Simulation summary

## monoclinic cadmium tin oxide (Cd2Sn3O8) (C2/m, No. 12)
LDA results
volume: 13 Å³/atom